Calculated properties

rev-vdW-DF2 predicts that a neutral missing B atom (VB) in boron nitride (Fmm2) (24-atom supercell at +0.75% (010) epitaxial strain) has an average outward displacement of the defect's nearest neighbors of 0.098 angstrom and a largest atomic shift in the host crystal of 0.109 angstrom.